Simulation summary

[r2SCAN meta-GGA] monoclinic HfO2 [P21/c], F on O's site next to a vacancy of O, charge -1, on the O site with 4 Hf at 2.14 to 2.25 Å and the O site with 3 Hf at 2.04 to 2.14 Å (remark: such values missed their lab check, which had only other elements; the frozen core may make Hf's shifts 10 to 20% too large): Hf 4f binding energy shift relative to defect-free bulk in the initial-state approximation (single atom 1.2 Å from the defect centre) = -1.20 eV, Hf 4f binding energy shift relative to defect-free bulk in the initial-state approximation (single atom 2.4 Å from the defect centre) = -0.81 eV, Hf 4f binding energy shift relative to defect-free bulk in the initial-state approximation (single atom 2.6 Å from the defect centre) = -0.94 eV, Hf 4f binding energy shift relative to defect-free bulk in the initial-state approximation (single atom 3.0 Å from the defect centre) = 0.11 eV, Hf 4f binding energy shift relative to defect-free bulk in the initial-state approximation (single atom 3.5 Å from the defect centre) = 0.09 eV, Hf 4f binding energy shift relative to defect-free bulk in the initial-state approximation (single atom 3.7 Å from the defect centre) = -0.60 eV